We ran vdW-DF-C09 on S substituting for F in SrCuF4 (space group I4/mcm) (1 in 16) and found that its total spin moment per cell is 3 μ_B and its largest local spin magnetic moment μ_spin is 0.715 μ_B.